Calculated properties

r2SCAN predicts that B$_{\mathrm{i}}$ diffusion in VC (vanadium carbide) in Fm$\bar{3}$m (at the highest saddle for diffusion in three dimensions, B next to 2 C) (remark: run without spin, though r2SCAN would give the crystal moments) has a partial charge on boron from Bader analysis of 1.25 e and a Bader atomic volume of boron of 3.4 Å3. ωB97M-V/SMD//B3LYP-D4 predicts that Si–Sb bond breaking in the Sb-doped Si model cluster SiF$_{3}$–SbH$_{2}$ by OH⁻ in water (3 further explicit waters, etchant at 1 mol/L, associative path) (remark: this method missed its lab check) has a ΔE$_{elec}$ of hydrogen-transfer TS4 relative to infinitely separated reactants of -85.4 kJ mol⁻¹ and a ΔE$_{el}$(separated reactants → product complex) of -216.8 kJ mol⁻¹. PBE0-D3(BJ)//ωB97X-D3(BJ) predicts that the encounter complex for gas-phase conversion of Al(CH$_{3}$)$_{2}$Cl and SiH$_{2}$I$_{2}$ into Al(CH$_{3}$)$_{2}$I and SiH$_{2}$ClI by ligand exchange (singlet) (remark: not checked against measurements) has a relative enthalpy ΔH at 298 K (isolated reactants taken as zero) of -35.6 kJ mol⁻¹. HSE06 on r2SCAN geometries predicts that an H atom (neighbours Ga at 1.60 Å (which has 3 O), In at 2.16 Å (4 O); nearest O at 2.75 and 2.78 Å) at an O vacancy holding one H (charge +1; as H on metal; the missing O was bonded to 1 In, 1 Ga and 1 Zn; nearest metals Ga at 1.7 Å, In at 2.3 Å, Zn at 2.4 Å, In at 3.3 Å and Zn at 3.3 Å) in amorphous In-Ga-Zn oxide (In:Ga:Zn = 2:1:2) (remark: such values missed their lab check, which had only other elements; a learned potential made the glass) has a quadrupolar coupling C_Q(²H) of 0.075 MHz and a quadrupolar asymmetry parameter η$_{Q}$ of 0.12. r2SCAN gives cleavage through a sheet of interstitial N in the (111) plane of Ir in Fm$\bar{3}$m (3.91 N per nm² or 1 per 4 primitive cells of the plane, neutral cell, cut between atomic planes 2.22 Å apart, with N in the crystal before cleaving) a partial charge on nitrogen from Bader analysis of -0.91 e, a shortest nitrogen-iridium distance of 1.877 Å and an expansion perpendicular to the sheet of 0.32 Å. HSE06 on r2SCAN+rVV10 geometries gives zinc-blende AlN co-doped with 4.17% Zn on the cation sublattice and 4.17% O on the anion sublattice (stress-free, one quasi-random Al46Zn2N46O2 cell) (remark: not checked against measurements) a highest occupied level relative to that of the wurtzite phase, aligned at the anions of 0.00 eV and a CBO with respect to the wurtzite phase (anion-aligned, positive if higher than in wurtzite) of -0.96 eV. a mean-field microkinetic model on r2SCAN+rVV10//rev-vdW-DF2 (worse than guessing on published processes) gives thermal ALD of RhAl on Al/Rh-terminated RhAl(110) from Rh(Me-amd)(CO)2, then Al(CH3)3 (doses: 10 Pa for 2 s then 100 Pa for 10 s, with 5 s purges, Me-amd: N,N'-dimethylacetamidinate) (remark: this model missed its lab check; growth from the precursor alone may be false; the precursor already loosens a ligand as it lands; the model has no sink for the precursor's carbon, so any that stays limits growth; unlimited, CVD-like growth from an endless supply of gas, off the film's composition, with solid Al2O3 favoured) a net growth per cycle (GPC) of Al at 100 °C of 0.00 atoms/nm² and a net growth per cycle (GPC) of Rh at 100 °C of 0.84 atoms/nm². HSE06 predicts that Ar at an interstitial site in Al$_{2}$MgO$_{4}$ spinel (with the pure elements as reservoirs) (remark: a lower state may be missing; not checked against measurements) has a defect formation energy at the valence band maximum (q = +2) of 3.69 eV and a defect formation energy at the valence band maximum (q = +1) of 6.37 eV.